First-principles data

* monoclinic HfO$_2$, interstitial H paired with interstitial F, total magnetization (μB): 0 for q = 0, 1 for q = -1: hybrid DFT (HSE06) (remark: one charge is never the lowest (negative U)) E(0/−1) - E$_{VBM}$ 5.59 eV, E$_{CBM}$ - E(0/−1) 0.13 eV